Computed values

Task: estimate the mBEEF result for the SrTe2 (100) surface (I4/mcm, tetragonal) (13.8 Å film).
Answer: electron affinity 3.75 eV

Q: What does HISS give for a freestanding sheet of CBiO3 (R-3m, rhombohedral) (1 layer)?
A: The electron affinity is 2.49 eV.

Task: estimate the rev-vdW-DF2 result for a freestanding sheet of ScTaS4 (P2/m, monoclinic) (3 layers).
Answer: electron affinity 6.17 eV

Q: What does DFT-PBEsol give for the (100) surface of K2NiF4-type Ca2SiO4 (I4/mmm) (3.6 Å film)?
A: The electron affinity is 1.45 eV.